Calculations on CrHfSi (#62) with PBE yield a formation energy of -0.58 eV/atom.
With r2SCAN, we obtain for GaAuTb (#194) a formation energy of -0.89 eV/atom.